Within r²SCAN and r²SCAN+rVV10, rhombohedral ErKS₂ in R3̄m, no. 166 is found to have a highest infrared-active longitudinal optical mode frequency of 307 cm^-1.
monoclinic O₇Rb₆Si₂ in P2₁/c, no. 14 was studied in DFT-r2SCAN, where its highest infrared-active longitudinal optical mode frequency equals 969 cm^-1.
Within DFT-r2SCAN, orthorhombic CuLuSe₃Sr in Cmcm, no. 63 is found to have a highest infrared-active longitudinal optical mode frequency of 206 cm^-1.
Within r²SCAN and r²SCAN+rVV10, orthorhombic BrTl in Cmcm, no. 63 is found to have a highest infrared-active longitudinal optical mode frequency of 121 cm^-1. Experiment gives BrTl (Pm-3m) a zone-centre LO phonon of 101 cm⁻¹ (infrared reflectivity oscillator fit).
monoclinic C₆H₁₄AgClN₂O₄ in P2₁/m, no. 11 was studied in r²SCAN and r²SCAN+rVV10, where its highest infrared-active longitudinal optical mode frequency equals 3480 cm^-1.
Within r²SCAN and r²SCAN+rVV10, hexagonal CdTe in P6₄22, no. 181 is found to have a highest infrared-active longitudinal optical mode frequency of 168 cm^-1. Experiment gives CdTe (cubic, F-43m) a zone-centre LO phonon of 169 cm⁻¹ (298 K, Raman scattering).
BaTeF6 in Fdd2 was studied in DFT-r2SCAN, where its highest infrared-active longitudinal optical mode frequency equals 620 cm^-1.
IrSiS in P21 was studied in DFT-r2SCAN, where its highest infrared-active longitudinal optical mode frequency equals 528 cm^-1.
Within r²SCAN+U and HSE06, orthorhombic FeMnO₅Y in Pbam, no. 55 is found to have a highest infrared-active longitudinal optical mode frequency of 780 cm^-1.
hexagonal GaInO₃ was studied in DFT-r2SCAN, where its highest infrared-active longitudinal optical mode frequency equals 667 cm^-1.
Within DFT-r2SCAN, trigonal Ge₂O₆Zr in P3̄1m, no. 162 is found to have a highest infrared-active longitudinal optical mode frequency of 776 cm^-1.
Sr2CaTeO6 in P21/c was studied in DFT-r2SCAN, where its highest infrared-active longitudinal optical mode frequency equals 735 cm^-1.
Within DFT-r2SCAN, SrSi2B2O8 in Pnma is found to have a highest infrared-active longitudinal optical mode frequency of 1217 cm^-1.
monoclinic Br₆Nd₄S₃ in C2/c, no. 15 was studied in r²SCAN and r²SCAN+rVV10, where its highest infrared-active longitudinal optical mode frequency equals 333 cm^-1.
Within r²SCAN+U+rVV10 and HSE06, triclinic CrSO₄·5H₂O in P1̄, no. 2 is found to have a highest infrared-active longitudinal optical mode frequency of 3659 cm^-1.
Within DFT-r2SCAN, CaYCuS3 in Cmcm is found to have a highest infrared-active longitudinal optical mode frequency of 334 cm^-1.
cubic Mg₆O₈Zr in Fm3̄m, no. 225 was studied in DFT-r2SCAN, where its highest infrared-active longitudinal optical mode frequency equals 710 cm^-1.
BaCuZn2F8 in P-1 was studied in r²SCAN and HSE06, where its highest infrared-active longitudinal optical mode frequency equals 537 cm^-1.
Within r²SCAN and r²SCAN+rVV10, 1T-Se₂Sn is found to have a highest infrared-active longitudinal optical mode frequency of 259 cm^-1.
monoclinic LaS₆Y₃ in P2₁/m, no. 11 was studied in DFT-r2SCAN, where its highest infrared-active longitudinal optical mode frequency equals 359 cm^-1.
Within DFT-r2SCAN, langasite-type Ga₃NbO₁₄Si₂Sr₃ is found to have a highest infrared-active longitudinal optical mode frequency of 1034 cm^-1.
Within DFT-r2SCAN, orthorhombic CuRbS₄Sm₂ in Cmcm, no. 63 is found to have a highest infrared-active longitudinal optical mode frequency of 326 cm^-1.
K2CoV2O7 in P-421m was studied in r²SCAN+U and HSE06, where its highest infrared-active longitudinal optical mode frequency equals 987 cm^-1.
trigonal As₂MgO₆ in P3̄1m, no. 162 was studied in DFT-r2SCAN, where its highest infrared-active longitudinal optical mode frequency equals 793 cm^-1.
Within r²SCAN+U and HSE06, FeCr2O4 in I41/amd is found to have a highest infrared-active longitudinal optical mode frequency of 708 cm^-1.
Within r²SCAN and r²SCAN+rVV10, rhombohedral P₂S₆Si in R3, no. 146 is found to have a highest infrared-active longitudinal optical mode frequency of 582 cm^-1.
triclinic Cr₃MgO₁₂Y₄ in P1̄, no. 2 was studied in PBEsol+U, where its highest infrared-active longitudinal optical mode frequency equals 685 cm^-1.
monoclinic Ba₃Ge₄O₁₄Sc₂ in C2, no. 5 was studied in DFT-r2SCAN, where its highest infrared-active longitudinal optical mode frequency equals 849 cm^-1.
Within r²SCAN and r²SCAN+rVV10, hexagonal As₄IKO₆ in P6/mmm, no. 191 is found to have a highest infrared-active longitudinal optical mode frequency of 699 cm^-1.
Within DFT-r2SCAN, orthorhombic NbPt₂Sn₂Y in Pmn2₁, no. 31 is found to have a highest infrared-active longitudinal optical mode frequency of 235 cm^-1.
tetragonal Ba₄O₁₀Zr₃ in I4/mmm, no. 139 was studied in DFT-r2SCAN, where its highest infrared-active longitudinal optical mode frequency equals 685 cm^-1.
orthorhombic HgO₄S in Pmn2₁, no. 31 was studied in DFT-r2SCAN, where its highest infrared-active longitudinal optical mode frequency equals 1188 cm^-1.